Computed values

We ran a mean-field microkinetic model on r2SCAN+rVV10//rev-vdW-DF2 (worse than guessing on published processes) on thermal ALD of MoSi2 on Si-terminated hexagonal MoSi2(10-11) from Mo((CH3)3CN)2(N(CH3)2)2, then SiH2I2 (doses: 10 Pa for 2 s then 100 Pa for 10 s, with 5 s purges) (remark: this model missed its lab check; growth from the precursor alone may be false; the model has no sink for the precursor's carbon, so any that stays limits growth; saturation is unsure, as dense layers rebuild the surface; no growth of MoSi2, with solid Si3N4 favoured; that may be false, as this functional puts deposition too far uphill) and found that its net Mo growth per cycle (100 °C) is 0.00 atoms/nm² and its net Si growth per cycle (100 °C) is 0.00 atoms/nm².
We ran a mean-field microkinetic model on r2SCAN+rVV10//rev-vdW-DF2 (worse than guessing on published processes) on thermal ALD of Mo on Mo(111) from MoO2Cl2, then N2H4 (doses: 10 Pa for 2 s then 100 Pa for 10 s, with 5 s purges) (remark: this model missed its lab check; a real surface may go on oxidising; saturation is unsure, as dense layers rebuild the surface; no growth of Mo, with solid MoN favoured; that may be false, as this functional puts deposition too far uphill) and found that its net Mo growth per cycle (100 °C) is 0.00 atoms/nm².
We ran a mean-field microkinetic model on r2SCAN+rVV10//rev-vdW-DF2 (worse than guessing on published processes) on thermal ALD of Mo5Si3 on Si-terminated Mo5Si3(110) from MoF5, then SiH3Cl (doses: 10 Pa for 2 s then 100 Pa for 10 s, with 5 s purges) (remark: this model missed its lab check; growth from the precursor alone may be false; some by-products' volatility is assumed; saturation is unsure, as dense layers rebuild the surface; no growth of Mo5Si3, with solid MoCl2 favoured; that may be false, as this functional puts deposition too far uphill) and found that its net Mo growth per cycle (100 °C) is 0.00 atoms/nm² and its net Si growth per cycle (100 °C) is 0.00 atoms/nm².